An H atom (neighbours Ga at 1.65 Å (which has 3 O), In at 2.02 Å (5 O); nearest O at 2.58 and 2.66 Å) at an O vacancy holding one H (charge +1; as H on metal; the missing O was bonded to 2 In and 1 Ga; nearest metals Ga at 1.9 Å, In at 2.0 Å, In at 2.4 Å, Ga at 3.3 Å and Zn at 3.4 Å) in amorphous InGaZnO4 generated with a cooling rate of 3 K/ps was studied in r2SCAN meta-GGA (remark: such values missed their lab check, which had only other elements; a learned potential made the glass), where its quadrupole coupling C_Q of ²H equals 0.065 MHz and its field-gradient asymmetry η equals 0.34.